DFT results

r2SCAN+SOC gives the (11-20) surface of K3Na3Bi2 in P3m1 (5.6 Å film) (remark: doubtful: it includes the strain energy of another functional's geometry) a surface formation energy of 0.24 J m⁻².
r2SCAN+rVV10 predicts that a W-on-Ta substitution (WTa) in K4Ta3NbO12 in Im-3m (1/6 substitution) (remark: doubtful) has a net μ_spin per cell of 0.333 μB and a largest atomic spin magnetic moment of 0.056 μB.
optB88-vdW predicts that a two-dimensional crystal of LuScS2Br2 in Pmm2 (2-layer stack) (remark: doubtful) has a conduction band minimum below the vacuum level of 4.59 eV.
DFT-PBEsol gives a neutral Mo-on-Ru antisite defect (MoRu) in Nb2MoRu in P4/mmm (32-atom host supercell, chemical potentials taken from the elemental phases) a ΔE_f of 0.20 eV.